## rhombohedral NaBiSTe in R3m
DFT-PBEsol results
ΔE_f: -0.63 eV per atom

## cubic potassium hexahydridosilicate in Fm3̄m
RPA@r²SCAN results
ΔE_f: -0.23 eV per atom